Computed values

With CCSD(T)//ωB97X-D3(BJ), we obtain for the gas-phase dissociation CoCp(C2H4) → CoCp + C2H4 (remark: not checked against measurements; spin-contaminated) a ΔE$_{diss}$(0 K) of 1.83 eV.
Calculations on an ordered monolayer of the alcohol C12H26O (R-OH → RO* + ½ H2, R = dodecyl) on clean Ta(110) single-crystal surface (molecular coverage 3.72 nm⁻², 2 per periodic cell) with BEEF-vdW on rev-vdW-DF2 geometries (remark: this kind of calculation missed its lab check; such changes were mostly too negative) yield a coating-induced work function change of -2.06 eV.
Calculations on the reaction O-H* + SnMe(NMe2)3 → O-SnMe(NMe2)2* + HNMe2 (first ligand exchange) on amorphous InGaZnO4 with 6.9 OH per nm² (1.16 nm² cell) with rev-vdW-DF2//r2SCAN+rVV10 (remark: not checked against measurements; one patch of a glass that a learned potential made) yield a ΔE$_{ads}$ of the pre-reaction complex (negative when bound) of -1.69 eV, an E$_{rxn}$ (non-interacting reactants to non-interacting products) of -1.89 eV, a pre-desorption reaction energy E$_{rxn}$ (vs. separated reactants) of -2.71 eV and a desorption energy of the gas-phase product of 0.83 eV.
Calculations on V_O–F complex near the a-ZrO$_{2}$/a-SiO$_{2}$ interface (1.2 Å from interface 1 on the amorphous ZrO$_{2}$ side) with HSE06 (remark: one site in one model; shallow levels aren't counted; includes a wider rearrangement of the stack; its depth differs with its charge) yield a stable charge state q for any E$_{F}$ in the a-ZrO$_{2}$ gap of 1 e.
Calculations on an O atom (bonded to 1 H at 1.01 Å, 2 In at 2.12 to 2.19 Å and 1 W at 2.37 Å; bonded to the added H and W; 6.0 Å into the amorphous InGaZnO4 from the other interface) at W on Ga's site with added H (charge +3; spin moment 1 μB; 6.8 Å into the amorphous InGaZnO4 from the interface) in a stack of amorphous SiO2 on amorphous InGaZnO4 with PBEsol ΔSCF on HSE06 geometries (remark: atoms' shifts narrowly missed their lab check; one small model of the interface; the mean of any spin-split line; includes a wider rearrangement of the stack; an unsure alignment) yield a ΔBE(O 1s) vs. the interior mean of defect-free amorphous InGaZnO$_{4}$ of 1.68 eV.
With r2SCAN+rVV10 with HSE06 band edges, we obtain for Ba on Ga's site in zinc-blende GaSb [F-43m] (in the growth that favours it most, with chemical potentials relative to the elements of -2.47 eV for Ba and -0.3 eV for Ga) (remark: an unsure finite-size correction; not converged with the cell's size; not checked against measurements) an E$_{form}$ at the VBM (q = +1) of 2.84 eV, an E$_{form}$ at the VBM (q = 0) of 3.02 eV, an E$_{form}$ at the VBM (q = -1) of 3.40 eV and a formation energy for E$_{F}$ in the middle of the band gap of 2.96 eV.
With harmonic transition-state theory on rev-vdW-DF2, we obtain for the dissociation step *SiF$_{2}$CH$_{3}$ → *CH$_{3}$ + *SiF$_{2}$ on the (0001) facet of Ti$_{5}$Si$_{3}$ terminated by both Si and Ti (remark: this method missed its lab check on barriers; the program warned about an electronic state) a log10 of the rate constant of the forward reaction in s⁻¹ at 200 °C of -3.0, a log10 of the rate constant of the forward reaction in s⁻¹ at 300 °C of -0.1, a log10 of the rate constant of the forward reaction in s⁻¹ at 400 °C of 1.9 and a log10 of the reverse rate coefficient in s⁻¹ per surface site at 300 °C, for unit coverages of the reacting species of -2.8.
Calculations on a $\mathrm{Cu_{Al}}$ center in rhombohedral LaAlO$_{3}$ (overall spin moment 1 μB when the defect charge is +1, 2 μB when it is 0) with DD-r2SCAN (remark: such values missed their lab check) yield an effective vibrational quantum ħΩ at charge +1 along the generalized coordinate Q between charge states +1 and 0 of 38 meV, a ΔE$_{rel}$ at q = 0, initial geometry q = +1 of 0.91 eV, a Huang–Rhys factor S for relaxation in charge state 0 from the geometry of charge state +1 of 17, an effective vibrational quantum ħΩ at charge 0 along the generalized coordinate Q between charge states +1 and 0 of 46 meV and a luminescence band width at 0 K for capture of an electron by the defect with charge +1 of 0.56 eV.
Calculations on the etch step (*N)(*O)2Si(NH2) + H2O(g) → (*O)2Si(NH2)(OH) + *NH (H2O breaking the Si-N back bond) on a-Si$_{2}$N$_{2}$O with coverages of 1.7 nm⁻² for NH$_{2}$, 3.4 nm⁻² for OH and 3.4 nm⁻² for NH (attack on the 1.72 Å bond of the Si with pre-reaction bonds to O (1.63, 1.64 Å) and N (1.71, 1.72 Å), in a cell of 1.18 nm²) with HSE06-D3(BJ)//r2SCAN+rVV10 (remark: not checked against measurements; one patch of a glass that a learned potential made; one site of one small amorphous model; the surface is metastable, as it has a lower form) yield a ΔE$_{ads}$ prior to reaction (< 0 when bound) of -0.87 eV and a reaction energy E$_{rxn}$ of product formation at the best site located, referenced to infinitely separated reactants of -0.08 eV.
Calculations on heavily doped AlP (F-43m) with 1.56% substitution of Al by Sn ([Sn] = 3.8×10²⁰ cm⁻³) (periodically repeated neutral dopants, lattice constants fixed at the undoped r2SCAN values, no SOC) with TASK on r2SCAN geometries (remark: the same calculation in HSE06 missed its lab check) yield a calculated shift in bandgap energy from the undoped to the doped crystal (host-like band edges) of -0.030 eV.
With ωB97M-V/SMD//B3LYP-D4, we obtain for the aqueous cleavage of the Si-O bond of Si(OH)3-OSi(OH)3 (a cluster model of SiO2) by HF (no further explicit waters, etchant at 1 mol/L, associative path) (remark: this method missed its lab check) a reactant complex (RC) electronic energy relative to infinitely separated reactants of -36.1 kJ/mol, an electronic energy of TS1 (Si–F bond formation and H transfer) relative to the separated reactants of 42.3 kJ/mol, an electronic energy of the adduct intermediate relative to the separated reactants of -46.4 kJ/mol, a relative electronic energy of transition state 2 (Si-O scission and H transfer, separated reactants as zero) of 47.4 kJ/mol and a relative electronic energy of the product complex (separated reactants set to zero) of -55.1 kJ/mol.
With rev-vdW-DF2, we obtain for the reaction COOH* → COH* + O* on Ir(100) (remark: not checked against measurements) a reaction energy with each species adsorbed separately of 0.21 eV.
With B2GP-PLYP-D3(BJ)//ωB97X-D3(BJ), we obtain for the gas-phase dissociative electron attachment e⁻ + Te(NH2)(NHtBu) → Te(NHtBu)⁻ + NH2 (remark: not checked against measurements) a thermodynamic threshold energy at 0 K of 0.67 eV.
With r2SCAN+rVV10, we obtain for ZrO$_{2}$ (polar orthorhombic, No. 29) doped with La and Mo on 12.5% and 6.25% of the cation sites respectively (zero stress, one Zr$_{26}$La$_{4}$Mo$_{2}$O$_{64}$ SQS supercell, coherent switching, oxygen moving across the cation planes, Pbcm pathway) (remark: this method missed its lab check; real films switch at far lower fields) a forward intrinsic coercive field (maximum-slope estimate from the switching path) of 14.2 MV/cm and a theoretical intrinsic coercivity from the steepest slope of the polarization-reversal path, backward of 18.5 MV/cm.
Calculations on the reaction O-Al(iBu)2* + H2O → O-Al(iBu)(OH)* + isobutane (co-reactant's ligand exchange; following O-H* + Al(iBu)3 → O-Al(iBu)2* + isobutane; the grafted Al is bonded to one O and one OH of the surface) on low-cristobalite SiO$_{2}$(101) carrying 4.9 single (Q³) SiOH groups per 100 Å² (simulation cell of area 1.63 nm²) with RPBE//r2SCAN+rVV10 (remark: not checked against measurements; includes a rearrangement of the surface) yield a ΔE$_{ads}$ of the pre-reaction complex (negative when bound) of -0.55 eV.
Calculations on the band of the Mo-Cl stretch of Cl bonded to Mo (one mode per cell) at the reacting site after the step MoO2Cl2 → MoO2Cl* + Cl* on bare Pt(111) (1.1 nm² cell) with rev-vdW-DF2 (remark: the product may have lower forms) yield an average length of the stretching bonds of 2.262 Å.
Calculations on Hf on Si's site in Ni3Si [Pm-3m] (rich limits set by the pure elements or spontaneous vacancies, ignoring other compounds) with r2SCAN (remark: not checked against measurements) yield a solution energy of Hf under Ni-rich conditions, relative to bulk Hf of -1.21 eV and a solution energy of Hf under Si-rich conditions, relative to bulk Hf of 0.53 eV.
With r2SCAN, we obtain for Ca on Al's site next to O on N's site in wurtzite AlN [P63mc] (charge 0, atom: Ca with 4 N at 2.18 to 2.92 Å and 1 O at 2.21 Å, part of the defect) a ground-state q$_{Bader}$(Ca) of 1.41 e.
Calculations on a $\mathrm{H_{i}}$-$\mathrm{Si_{C}}$ pair in 4H-SiC (k-type C site, M = 1 μB (q = 0), M = 0 μB (q = -1), metastable structure at q = 0) with r2SCAN (remark: one charge is never the lowest (negative U); such energies were too low in their lab check) yield a photon energy of vertical emission on electron capture at charge 0, if radiative of 1.15 eV, a vertical absorption energy for exciting an electron from the defect at charge -1 to the conduction band of 1.74 eV, a vertical optical emission energy, defect to valence band, charge -1 before capture of 0.86 eV and a vertical photoionization energy for hole emission from charge state 0 of 1.45 eV.
Calculations on a $\mathrm{Zn_{Sn}}$ center in rutile SnO$_{2}$ (charge +2, spin 2, about C2v symmetry, nucleus: Sn with 6 O at 2.06 to 2.10 Å, 4.24 Å from the atom with the most spin, mean of 4 alike) with HSE06 (remark: a lower, rearranged state exists) yield a spin density integrated over the atom's Voronoi cell of 0.000 electrons and a N$_{d}$↑ − N$_{d}$↓ in the atom's PAW sphere of 0.001 electrons.
With r2SCAN+rVV10, we obtain for the reaction CH3* + H* → CH4(g) (recombinative desorption) at two bonded surface atoms (Ga-CH3 and N-H) on otherwise clean GaN(10-10), with one In atom in the nearest like top site that isn't bonded to the site (1.32 nm² cell) (remark: this method missed its lab check on barriers) an activation energy of 2.40 eV and a reverse barrier height with respect to the products in their adsorbed state of 1.01 eV.
Calculations on Si:S (Fd-3m, 3.12 at.% substitutional, N_S = 1.5×10²¹ cm⁻³) (periodically repeated neutral dopants, lattice constants fixed at the undoped r2SCAN values, no SOC) with TASK on r2SCAN geometries (remark: not checked against measurements; its carriers are neither clearly free nor bound) yield a calculated ⟨E⟩ − E$_{v}$ of the impurity band in the bandgap of 1.10 eV, a calculated offset from the valence band maximum to the bottom of the in-gap dopant band of 0.54 eV, a calculated in-gap impurity band top (VBM = 0) of 1.35 eV, an occupancy of the in-gap impurity band of 96 %, a percentage sulfur character of the dopant-induced band in the gap of 15 % and a weight on the first coordination shell of S of the impurity band (IB) within the bandgap of 36 %.
Calculations on solid Ga2(C7H10F6NO2)2(Me)4 (C7H10F6NO2 has SMILES COCCNCC([O-])(C(F)(F)F)C(F)(F)F) (molecular crystal, space group P21/c, 2 formula units per primitive cell, hypothetical packing copied from the In analogue) with rev-vdW-DF2 (remark: the molecule's bonds changed as the crystal relaxed, so its structure may be wrong) yield a lowest optical phonon frequency ω$_{opt}$(Γ) of 20 cm^-1.
Calculations on heavily tellurium-doped AlAs (F-43m, 1.4×10²¹ dopant atoms/cm³ on 6.25% of the arsenic sites) (periodically repeated neutral dopants, lattice constants fixed at the undoped r2SCAN values) with r2SCAN (remark: not checked against measurements) yield a SOC-induced change in E$_{F}$ − E$_{CBM}$ (undoped host, rigid-band approximation, same electron concentration) of 0.000 eV.